DFT results

r2SCAN+rVV10 predicts that RbLiTiCl6 (space group No. 149) has a conduction-band effective mass of 11.00 m0.
r2SCAN+rVV10 gives ThBrCl3 (space group No. 63) a conduction-band effective mass of 3.10 m0.
r2SCAN+rVV10 predicts that Na3VO2(HIO6)·5H2O (space group P-1) has a conduction-band effective mass of 33.00 m0.
r2SCAN+U+rVV10 gives vanadium(IV) carbonate (space group No. 2) a conduction-band effective mass of 3.00 m0.
r²SCAN predicts that V2Ru2SbAs (space group Pm) has a conduction-band effective mass of 0.57 m0.
r²SCAN predicts that strontium dihydroxide (space group No. 62) has a conduction-band effective mass of 0.48 m0.
r2SCAN+rVV10 predicts that Rb3Sc2NpTe6 (space group C2/m) has a conduction-band effective mass of 0.72 m0.
r2SCAN+rVV10 gives C14H18N4O3 (space group P-1) a conduction-band effective mass of 4.90 m0.
r2SCAN+rVV10 predicts that CsInSnI4 (space group I4mm) has a conduction-band effective mass of 0.21 m0.
r2SCAN+U gives Na2NiSi4O10 (space group No. 2) a conduction-band effective mass of 5.40 m0.
r²SCAN predicts that Zn2Ge3O8 (space group No. 212) has a conduction-band effective mass of 0.30 m0.
r2SCAN+rVV10 predicts that RbAu3S2 (space group No. 164) has a conduction-band effective mass of 0.38 m0.